Computed values

- initially bare anatase TiO2(001), after adsorbing 5.5 HCl per nm², 1.28 nm² cell: r2SCAN+rVV10 (remark: a rebuilt layer, which a real surface needn't reach; from a provisional projection; the starting surface has a lower form) mean H-O ICOHP for added H bonded to 1 O -8.87 eV, avg. H-O bond order from ICOBI, added H on 1 O 0.72